formula; symmetry; system; theory; remark; result
ZrGe2O6; P-31m; -; PBEsol; without LO-TO splitting; ω_max(Γ) 744 cm⁻¹
ordered TaGe0.5Si1.5; P4/nmm; using the W2GeSi3 cell parameters; TM; -; DOS within ~0.4 eV of E_F 0.265 states/eV per atom
potassium pentafluoroaluminate (K2AlF5); P4/mmm; -; r2SCAN+D3(BJ)-ATM; -; calculated electronic band gap 7.50 eV
Rh3Cu2In; P4/mmm; using the Rh3Zn2In cell parameters; HSE12s; -; net magnetization 0.38 μ_B/atom